DFT results

formula & symmetry & system & theory & remark & ΔH_f [eV atom⁻¹] \\
\hline
InAl3O6 & R3 & - & DFT (PBE) & - & -2.6 \\
CoRh2CuAl8 & Cmmm & - & AM05 & doubtful: it includes the strain energy of another functional's geometry & -0.4 \\
Ba2CaHf3O9 & Amm2 & - & DFT (r2SCAN) & doubtful: it includes the strain energy of another functional's geometry & -3.7 \\
Mo3SeS5 & Cm, no. 8 & two-dimensional (2D) nanosheet, 1-layer slab & DFT (LDA) & - & -1.0 \\